First-principles data

With r²SCAN+rVV10, we obtain for As2Cs2Ni (space group C2/c) a calculated largest energy gap near the Fermi level of 0.540 eV and a calculated energy gap between occupied and unoccupied states of 0.540 eV.